Crystal, Symmetry, System, Theory, Result
intermetallic SrCa2Al (110) surface, "P4mm, No. 99", 10.9 Å film, hybrid DFT (HSE06), density of states within about 0.2 eV of the Fermi level 0.675 states/eV per atom
Sr2Pt3AgGe4 (strontium platinum silver germanide), "C222, No. 21", "indium dopant on a germanium site (site 3 of 3), 1 in 12", HISS, density of states within about 0.4 eV of the Fermi level 0.336 states/eV per atom